First-principles data

Formula & Functional & Remark & Energy barrier for penetration through the sheet from above, measured from the landing site [eV] & Bottom-to-top penetration barrier (E$_b$) from the as-landed adsorbed state [eV] \\
\hline
single Mo atom on freestanding 1T-PtS$_2$ monolayer with one S vacancy in the top S layer & HSE06+rVV10 on r2SCAN+rVV10 geometries & not checked against measurements; a trap on the path costs more to leave; from below, a trap on the path costs more to leave; assumes that the spin changes freely; leaving the opening costs more & 2.22 & 1.69 \\